Crystal & Symmetry & Case & Functional & Remark & Result \\
\hline
tetragonal ZnMgS2 & I-42d, No. 122 & temperature: 300 & HSE06 & - & lattice part of the thermal conductivity parallel to c at room temperature (Boltzmann transport theory, HSE06 hybrid DFT) 15.62 W/mK \\
Cs2PdI2Cl4 & I4/mmm & (112) surface & r2SCAN+rVV10 & - & surface formation energy 0.2 J m⁻² \\
monoclinic TiBi8F6 & P21/m, No. 11 & (010) facet & r²SCAN & - & surface formation energy 0.1 J m⁻² \\
MgAgP & F-43m & carriers: electrons & HSE06 with spin-orbit coupling where it matters, at 300 K & - & electron density-of-states effective mass (HSE06) 0.08 m₀ \\
orthorhombic NbAlO3 & Pmn21, No. 31 & - & r²SCAN & - & calculated band gap E_g 1.2 eV \\
orthorhombic dipotassium pentaselenide (K2Se5) & P212121, No. 19 & - & G0W0 from r2SCAN (with r2SCAN's spin-orbit coupling added) & - & calculated G0W0+SOC direct band gap 1.87 eV; calculated E_g,dir − E_g (G0W0+SOC) 0.03 eV \\
orthorhombic ThNaSb2 & Pbcm, No. 57 & (110) facet & r2SCAN+rVV10 & - & E_vac − E_F 3.8 eV \\
monoclinic Zn2HgCs2GeTe6 & C2/c, No. 15 & temperature: 300 & r²SCAN & - & κ_L along c at room temperature (r2SCAN-BTE) 0.20 W/mK \\
tetragonal CuSrBS4 & I4/mcm, No. 140 & - & r²SCAN & - & magnetic moment 0.0 μB per atom \\
hexagonal HoHCl2 & P63/mmc, No. 194 & - & HSE06, without spin-orbit coupling & 4f levels left out & calculated photodiode E_g 5.40 eV \\
cubic Na3CN5 & Pm-3m, No. 221 & - & r2SCAN, of the electrons alone, at long wavelengths & - & refractive index (RI) 1.583; optical anisotropy Δn 0.000 \\
ThRu4B4 & I41/acd & - & r2SCAN, from the Fermi surface & - & mean plasma energy ħω_p 1.44 eV \\
KCo2Sb2 & I4/mmm & - & r²SCAN & - & enthalpy of formation -0.1 eV/atom \\
monoclinic Sn4HfIn11O24 & C2, No. 5 & - & r2SCAN+rVV10 & - & enthalpy of formation -1.9 eV/atom \\